formula; space group; functional; abs. cross section per particle volume (small sphere in water, 400–700 nm) [μm²/μm³]; abs. cross section per particle volume (small sphere in water, 700–1350 nm) [μm²/μm³]
Sc3Hf5P8; R-3m; r2SCAN meta-GGA; 16; 13
TiTaVIr; F-43m; r2SCAN meta-GGA; 9.9; 3.6
Sc2ZrIr; Pnma; r2SCAN meta-GGA; 17; 5.1
Sc3Ag4Al2; C2/m; r2SCAN meta-GGA; 26; 5.9
BaPdGa4; Pmma; r2SCAN meta-GGA; 13; 5.1
LaMgPd4Sn2; R-3m; r2SCAN meta-GGA; 29; 4.3
InZrTe2; R3m; r2SCAN+rVV10; 13; 6.4
MgPt6Zn5; Immm; r2SCAN meta-GGA; 20; 5.9
Zr2ZnGa; P2_1/m; r2SCAN meta-GGA; 16; 7.9
Pt2AuZn4; Cmmm; r2SCAN meta-GGA; 21; 4.6
BaCu4SbAs2; P4/mmm; r2SCAN meta-GGA; 21; 10
Ru6ZnP4; P-6m2; r2SCAN meta-GGA; 12; 4.3